Calculated properties

Ga2AlN2P (P3m1), at 15 GPa by HSE06 -> calculated VBM–CBM gap 0.00 eV
rhombohedral Sc₂GeI₂ (R3̄m), same cell size and shape as Sc₂GeAt₂ by HSE06+D3(BJ) -> calculated VBM–CBM gap 0.55 eV
tetragonal YFeIrSi₂ (I4̄m2) by PBEsol -> calculated VBM–CBM gap 0.00 eV
cubic NbInF₃ (Pm3̄m), same cell size and shape as VInF₃ by TASK (remark: doubtful: a missing or small moment may come from starting with too little spin, or none) -> calculated VBM–CBM gap 0.00 eV